DFT results

A silicon substitutional on antimony in tetragonal La2Ni4SbAs3 (space group P-4m2) (site fraction 1/4) was studied in MACE-MPA-0 (machine-learned potential), where its energy of substitution equals -0.66 eV.
Within HSE06 hybrid DFT, a rhenium substitutional on magnesium in β-NaFeO2-type magnesium silicon nitride (x_Re = 25%) is found to have a theoretical widest band gap in the vicinity of the Fermi level of 1.713 eV, a theoretical electronic gap between occupied and empty levels of 1.116 eV and a M_tot per cell of 1 Bohr magnetons. In experiments on undoped MgSiN2 (Pna21), the band gap is 5.6 eV (X-ray emission and absorption).
monoclinic Ti3V2C5 (space group C2/m) was studied in GGA-PBEsol, where its D(E) averaged from about 0.4 eV below to about 0.4 eV above EF equals 0.342 states/eV per atom, its polycrystalline shear modulus in the Voigt-Reuss-Hill approximation equals 210.9 GPa, its E_VRH equals 509.9 GPa, its ν_VRH equals 0.209, its aggregate compressional wave velocity VP equals 10.29 km/s and its polycrystalline transverse sound velocity equals 6.246 km/s.
Within r2SCAN+D3(BJ), monoclinic Ta2Mo3S5Se5 (space group Cm) is found to have a lattice constant a of 12.62 Å, a b-axis length of 3.308 Å, a c of 14.74 Å, a ρ of 6.774 g/cm³, a mean nearest-neighbor separation of 2.465 Å and a β angle of the conventional unit cell of 106.2 deg.